Computed values

Task: estimate the ωB97X-D3(BJ) result for the gas-phase abstraction Ru(CH2CHCH2)2(cod) + OH → Ru(cyclo[CH2CH2CHCHCH2CHCHCH])(CH2CHCH2)2 + H2O (cod: 1,5-cyclooctadiene).
Answer: q_Ru (Hirshfeld, product 1) 0.39 e, O-H bond length in the second product (bond formed by the reaction) 0.96 Å, O-H Mayer BO (bond formed, product 2) 1.00 and charge on the oxygen centre in the second product by Hirshfeld partitioning -0.33 e